Calculated properties

Compound  Case  Functional  Remark  Result
oxygen vacancy near the interface of nitridation-treated SiO2 on the polar surfaces of 4H-SiC  0.4 Å into the amorphous SiO2 from interface 1, the Si face, (0001), of 4H-SiC against nitrided SiO2, total charge 0, reaction: Si-Si + HF → Si-F + H-Si  r2SCAN+rVV10  one path at one site in one model; may include a change elsewhere in the stack; not checked against measurements  energy of the initial state relative to the neutral site alone and HF in the gas -0.42 eV; energy of the transition state relative to the neutral site alone and HF in the gas 0.56 eV; energy of the final state relative to the neutral site alone and HF in the gas -1.87 eV
regular Ga-O bond in the near-interface region of Al2O3 on the (0001) surface of GaN  0.1 Å into the amorphous Al2O3 from interface 1, the Ga face, (0001), of GaN against Al2O3, total charge 0, reaction: among the atoms of Ga-O + HF, a step that breaks Ga-O, Al-F, O-H and Al-F and forms Ga-F, O-H, O-Al and O-Al  r2SCAN  one path at one site in one model; not checked against measurements  energy of the initial state relative to the neutral site alone and HF in the gas -1.07 eV; energy of the final state relative to the neutral site alone and HF in the gas 0.25 eV